DD-r²SCANH with spin-orbit coupling run on AgCuCdGeSe4 (I-4) finished: excess of the least direct gap over the band gap by DD-r2SCANH = 0.00 eV
DD-r²SCANH with spin-orbit coupling run on defect chalcopyrite CdGa2Se4 (I-4) finished: excess of the least direct gap over the band gap by DD-r2SCANH = 0.00 eV
DD-r²SCANH with spin-orbit coupling run on Ag2HgSiSe2S2 (C2) finished: excess of the least direct gap over the band gap by DD-r2SCANH = 0.14 eV
DD-r²SCANH with spin-orbit coupling run on BaTe3 (P-421m) finished: excess of the least direct gap over the band gap by DD-r2SCANH = 0.00 eV
DD-r²SCANH with spin-orbit coupling run on BiTiNbO6 (Pna2_1) finished: excess of the least direct gap over the band gap by DD-r2SCANH = 0.06 eV
DD-r²SCANH with spin-orbit coupling run on ZnIn2SnO6 (Ibca) finished: excess of the least direct gap over the band gap by DD-r2SCANH = 0.00 eV
DD-r²SCANH with spin-orbit coupling run on BaAg2SnS4 (I222) finished: excess of the least direct gap over the band gap by DD-r2SCANH = 0.51 eV
DD-r²SCANH with spin-orbit coupling run on As2O3 (P21) finished: excess of the least direct gap over the band gap by DD-r2SCANH = 0.12 eV